Experimentally, Sn (β-Sn, I41/amd) has a highest zone-centre phonon of 126.6 cm⁻¹ (Γ5 mode, zero-pressure value of fit to pressure data, Raman spectroscopy). Calculations on β-elemental tin in I41/amd, #141 (uniaxial strain ∥ [001]: +1%) with hybrid DFT (HSE06) (remark: without LO-TO splitting) yield a highest zone-center phonon frequency of 128 cm⁻¹.
Calculations on PtAlF6 in C2/m, #12 with hybrid DFT (HSE06) (remark: doubtful: it includes the strain energy of another functional's geometry) yield a formation energy of -2.27 eV per atom.
Calculations on Sb4Se4Br3Cl in Cm, #8 with rVV10 yield a bulk modulus of 27 GPa.
Calculations on Ni2Ga2Sn in P-3m1, #164 (biaxial ε∥ = -1.5%, (0001) plane) with CHGNet 0.3.0 (machine-learned potential) yield a lowest optical phonon at the zone centre (negative if imaginary) of -28.92 cm⁻¹.
With r2SCAN+SOC, we obtain for LaNbGe in P4/nmm, #129 a volume of 23.6 Å³ per atom.
Measurements on unstrained AlN (P63mc) find a band gap of 6.3 eV (direct). Calculations on AlN in P42/mnm (+3% uniaxial strain along [110]) with SCAN yield a calculated band gap of 4.36 eV.
Calculations on NaBaAgGeSe4 in I-4, #82 (constrained to the NaBaAgSnSe4 lattice) with DFT (r2SCAN) (remark: without LO-TO splitting) yield a highest zone-center phonon frequency of 262 cm⁻¹.
Calculations on Rb2HfBr4I2 in C2/m, #12 with hybrid DFT (HSE06) yield a volume of 40.1 Å³ per atom.
Calculations on RbNaH2I4 in I222, #23 with hybrid DFT (HSE06) yield a mean electron effective mass of 0.33 electron masses.
With EAM (force field), we obtain for delta-Ni2Al3 in P-3m1 a volume of 15.7 Å³ per atom.
With r2SCAN+SOC, we obtain for platinum monoboride (PtB) in I4/mmm, #139 a density of states within about 0.4 eV of the Fermi level of 0.109 states/eV per atom.
Calculations on Ti2IrCu5 in C222, #21 with DFT (PBEsol) yield an elastic Debye temperature of 374.8 K.
Calculations on AgAu5Cd2 in I4/mmm, #139 (constrained to the AgAu5In2 lattice) with DFT (r2SCAN) (remark: without LO-TO splitting) yield a highest zone-center phonon frequency of 143 cm⁻¹.
With PET-OMat-S (machine-learned potential), we obtain for ZrMn2Ti3Nb3Au3 in Cmm2, #35 a shear modulus (Hill average) of 39.53 GPa, a Young's modulus (Hill average) of 107.4 GPa, a highest zone-centre vibration of the computed cell of 242.5 cm⁻¹, an energy of mixing from MnTiNbAu and ZrTiNbAu in the P4mm structure of 34.20 meV/atom, a Poisson's ratio (Hill average) of 0.358 and a longitudinal speed of sound in a polycrystal of 4.274 km/s.
With DFT (PBEsol), we obtain for Nb4AsP3 in Pmm2, #25 a formation energy of -1.01 eV per atom.
Calculations on BaZn2GaSi in I4mm with hybrid DFT (HSE06) yield a formation energy of -0.34 eV per atom.